Compound & Symmetry & Case & Functional & Remark & Result \\
\hline
NiB$_4$O$_7$ & Ama2, orthorhombic & - & r2SCAN+U & without scattering by spins & a-axis lattice thermal conductivity κ$_{lat}$ at 300 K (r2SCAN+U, phonon BTE) 17.44 W m⁻¹ K⁻¹; r2SCAN+U phonon thermal conductivity in the b direction at 300 K from the Boltzmann transport equation 21.54 W m⁻¹ K⁻¹; r²SCAN+U Boltzmann transport lattice thermal conductivity κ$_{lat}$ along [001] at 300 K 24.31 W m⁻¹ K⁻¹; r2SCAN+U Boltzmann-transport lattice thermal conductivity κ$_l$ along the highest-κ direction at 300 K 24.31 W m⁻¹ K⁻¹; average lattice thermal conductivity of the isotopically pure crystal at 300 K (BTE, r2SCAN+U) 21.58 W m⁻¹ K⁻¹ \\
lutetium hafnium carbide (LuHfC$_2$) & R$\bar{3}$m, rhombohedral & - & G₀W₀@r2SCAN & - & hot-electron lifetime at 2 eV (G0W0) 9.1 fs; inelastic mean free path of electrons at 2 eV from one-shot GW 8.5 nm; inelastic mean free path of electrons at 5 eV from one-shot GW 2.5 nm; G0W0 hole lifetime at 2 eV 2.6 fs; inelastic scattering length of holes at 2 eV in the G0W0 approximation 0.7 nm \\
samarium nickel antimonide (Sm$_3$Ni$_6$Sb$_5$) & P$\bar{6}$, hexagonal & - & DFT (r2SCAN) & - & shear modulus 40 GPa; modulus of elasticity 106 GPa \\
Ni-Be-Ga compound Ni$_2$BeGa & P4/mmm, tetragonal & spin-orbit: if heavy & DFT (r2SCAN) & - & ρ(300 K) for 8 nm × 8 nm wire (r2SCAN, SOC-corrected where applicable) 15.7 uOhm cm \\
cesium rubidium titanium oxide (Cs$_2$Rb$_2$TiO$_4$) & P$\bar{1}$, triclinic & (101)-oriented surface & DFT (r2SCAN) & - & ionization potential 2.75 eV \\
copper gold tantalum telluride (Cu$_2$AuTaTe$_4$) & P$\bar{4}$2m, tetragonal & temperature: 300 & Boltzmann equation in r2SCAN+rVV10 & - & orientation-averaged phonon thermal conductivity at 300 K from r²SCAN Boltzmann transport calculations 3.23 W m⁻¹ K⁻¹; 300 K lattice thermal conductivity (LTC) in the lowest-κ direction from r2SCAN Boltzmann transport calculations 3.01 W m⁻¹ K⁻¹; κ$_{ph}$ anisotropy ratio (max/min, 300 K, r2SCAN-BTE) 1.11; mean phonon Γ/ω at 300 K (r2SCAN BTE) 1.69 %; fraction of the phonon thermal conductivity carried by interband tunneling at 300 K (r2SCAN BTE) 1.35 % \\
rhenium iridium boride (Re$_2$IrB$_6$) & P$\bar{6}$2m, hexagonal & - & DFT (r2SCAN) & - & volume per atom 9.1 Å³ per atom \\
orthorhombic TiNiSi & Pnma & - & DFT (r2SCAN) & - & shear modulus 115 GPa; modulus of elasticity 286 GPa \\
Ni3Pt13 & Amm2 & (111) surface & DFT (r2SCAN) & - & surface energy 1.68 J/m2 \\
scandium titanium nitride (Sc$_{17}$Ti$_{18}$N$_{36}$) & I$\bar{4}$m2, tetragonal & wavelength: 633, thickness: 10 & DFT (PBEsol) & - & reflectance difference between polarizations at 633 nm 3 points; mean absorption cross section per unit volume of a small sphere in water at wavelengths from 400 to 700 nm 12.7 μm² per μm³; mean absorption cross section per unit volume of a small sphere in water at wavelengths from 700 to 1350 nm 19.6 μm² per μm³; mean interband contribution to Im ε between 800 and 2500 nm 8.2 \\
RhPS & P2$_1$3, cubic & - & DD-r2SCANH with spin-orbit coupling & - & calculated bandgap 2.01 eV \\
Si$_3$As$_4$O$_{12}$ & C2, monoclinic & - & r2SCAN+rVV10 & - & mass density 3.48 g/cm^3; energy of cohesion 5.25 eV per atom \\
Sr2TiTaO6 & Fm-3m & - & DFT (r2SCAN) & - & reflectance difference between polarizations at 555 nm 0 points \\
hafnium zirconium oxide (Hf$_2$ZrO$_6$) & Imma, orthorhombic & - & DFT (r2SCAN) & - & calculated bandgap 4.58 eV \\
HgAsP3 & P3m1 & - & r2SCAN+rVV10 & - & mass density 5.25 g/cm^3; energy above the convex hull of competing phases 66 meV/atom; energy of cohesion 2.82 eV per atom \\
bismuth telluride (Bi$_2$Te) & P$\bar{3}$m1, trigonal & - & r2SCAN+D4 & - & shear modulus 18 GPa; modulus of elasticity 45 GPa \\
BaRu2H6 & Fd-3m & - & hybrid DFT (HSE06) & - & calculated minimum direct energy gap 2.18 eV \\
SnCd$_2$GeP$_4$ & I$\bar{4}$, tetragonal & - & strained cells' stresses (r2SCAN) & - & longitudinal modulus C$_L$ as entered in AMSET 116 GPa \\
Bi5Ga4O11 & Pmc21 & - & r2SCAN+rVV10 & - & volume per atom 15.7 Å³ per atom \\
Tl2RhIrS4 & R-3m & - & r2SCAN+rVV10 & - & enthalpy of formation -0.48 eV per atom \\
La4Ge3 & I-43d & (321) surface & DFT (r2SCAN) & - & surface energy 0.99 J/m2 \\
AlTeBr & Pbca, orthorhombic & - & HSE06+D3 & - & calculated minimum direct energy gap 3.66 eV; mass density 4.14 g/cm^3; energy above the convex hull of competing phases 39 meV/atom \\
Ge9Si & R3m & temperature: 300 & DFT (r2SCAN) & - & lattice contribution to the thermal conductivity at 300 K, maximized over direction (Boltzmann equation, r2SCAN functional) 51.06 W m⁻¹ K⁻¹; Tr(κ$_L$)/3 of the isotopically pure material at 300 K (BTE, r2SCAN functional) 51.94 W m⁻¹ K⁻¹; 4ph scattering rate Γ$_{4ph}$ normalised by the total rate for heat-carrying modes at 300 K (BTE with r2SCAN force constants) 7.9 %; phonon mean free path at which the normalized cumulative κ$_L$ reaches 0.5 (BTE with r2SCAN, T = 300 K) 331.0 nm; κ$_{ph}$,a (300 K, r2SCAN BTE) 51.06 W m⁻¹ K⁻¹; b-axis lattice thermal conductivity at 300 K from the Boltzmann transport equation with r2SCAN 51.06 W m⁻¹ K⁻¹ \\
zinc beryllium selenide (ZnBe$_3$Se$_4$) & P3m1, trigonal & - & r2SCAN+rVV10 & - & enthalpy of formation -0.88 eV per atom \\